Calculated properties

the study of a defect (r²SCAN, along one configuration coordinate) predicts that Mn$_\text{Al}$ in AlCdCuS$_{3}$ in Cm, #8 has a FWHM of the defect emission band at 300 K of 0.16 eV.